First-principles data

Task: estimate the r²SCAN ΔSCF result for a Hf atom (bonded to 6 O at 2.01 to 2.23 Å; 2.1 Å from the defect's centre; 3.1 Å into the orthorhombic Hf0.5Zr0.5O2 from the electrode's outer plane that the polarization points away from) at an O vacancy (1.4 Å outside the electrode's outer plane that the polarization points away from) in a stack of W(001)/Hf0.5Zr0.5O2 (orthorhombic)/W(001) + 6.0 O/nm² (remark: atoms' shifts narrowly missed their lab check; one small model of the interface; the stack has a lower, rebuilt form; atoms move off their sites; the defect has rebonded away from its first site; the oxide's binding energies are probably too high).
Answer: difference of the Hf 4f binding energy from that of gaseous HfF4 (the solid's counted from the Fermi level, and the gas's from the vacuum level) -8.81 eV

Q: What does transition-state theory on PBEsol with r²SCAN+rVV10's prefactor give for one Ti adatom on strained Ag(111) (εxx = εyy = +1.5%) (remark: not checked against measurements; only a scale, as the barrier is under 3 kT)?
A: The rate per path of hopping in the easiest direction (25 °C) is 6e+11 s⁻¹, the rate per path of hopping in the easiest direction (100 °C) is 7.4e+11 s⁻¹, the rate per path of hopping in the easiest direction (250 °C) is 9.5e+11 s⁻¹ and the rate per path of hopping in the easiest direction (400 °C) is 1.1e+12 s⁻¹.

Task: estimate the rev-vdW-DF2 result for the reaction H2O* + O* → 2 OH* on Si-terminated Mo3Si(110) precovered with 11.8 O per nm² (1.35 nm² of surface per periodic cell) (remark: this method missed its lab check on clean surfaces' barriers; the surface itself rearranges; the layer has a lower arrangement that the search missed; the layer rearranges into a higher form than its reference, and a lower one may exist; the top lies below the separated reactants or products).
Answer: reverse activation barrier from the separately adsorbed products 0.87 eV

Q: What does HSE06 give for Os on the Ga site in zinc-blende GaP (charge 0, spin 1/2, about C3v symmetry, nucleus: Ga with 4 P at 2.36 Å, 7.78 Å from the atom with the most spin, mean of 3 alike)?
A: The net spin on the atom (in its Voronoi cell) is 0.004 electrons, the net s spin on the atom (in its PAW sphere) is 0.001 electrons, the net p spin on the atom (in its PAW sphere) is 0.002 electrons and the net d spin on the atom (in its PAW sphere) is 0.001 electrons.

Task: estimate the PW6B95-D3(BJ)//ωB97X-D3(BJ) result for the gas-phase oxygen transfer Rh(acac)(cod) + N2O → RhO(acac)(cod) + N2 (acac: acetylacetonate, cod: 1,5-cyclooctadiene) (remark: the same calculation in ωB97M-V missed its lab check on activation energies; a far lower saddle may exist).
Answer: activation enthalpy at 298 K (from separated reactants, triplet path) 180.1 kJ/mol

Q: What does RPBE on r²SCAN geometries give for W_i diffusion in ZrC (Fm-3m) (remark: not checked against measurements)?
A: The migration barrier (in all three dimensions) is 1.10 eV and the solution energy at the highest saddle (against bulk W) is 9.54 eV.

Task: estimate the HSE06 result for Ge on the Hf site in HfSiO4 (I41/amd) (total spin moment of 0 μB in the 0 charge state and 1 μB in the -1 charge state) (remark: one charge is never the lowest (negative U)).
Answer: mass-weighted displacement ΔQ between the charge states (0/-1) 3.04 amu^½ Å and largest displacement of an atom between the charge states (0/-1) 0.22 Å

Q: What does RPBE on rescaled r²SCAN geometries give for P trapped at a vacancy in Ti (P63/mmc) (P next to 12 Ti) (remark: not checked against measurements)?
A: The binding energy of interstitial P to the vacancy (positive if they attract, without zero-point energy) is 2.65 eV and the binding energy of interstitial P to the vacancy (positive if they attract, with zero-point energy from r2SCAN) is 2.68 eV.